First-principles data

With ωB97M-V//PBE0-D3(BJ), we obtain for the gas-phase reaction SiCl3(NEtMe) → SiCl3(NHMe) + C2H4 (remark: not checked against measurements) a ΔGr at 500 K and 1 bar of -6 kJ/mol and a ΔGr at 700 K and 1 bar of -40 kJ/mol.